A V_B center in h-BN (space group P63/mmc) (at the measured lattice, charge -1, spin 1, about D3h symmetry, nucleus: B with 3 N at 1.40 to 1.47 Å, 1.4 Å from the atom with the most spin, mean of 6 alike) was studied in PBEsol on HSE06 geometries, where its ¹¹B Fermi contact term A_iso equals 1.35 MHz, its axial part b of the boron-11 hyperfine tensor (where A∥ = a + 2b) equals 2.69 MHz, its boron-11 quadrupole coupling constant (QCC) equals 3.24 MHz and its net spin within the atom's Voronoi cell equals 0.009 electrons.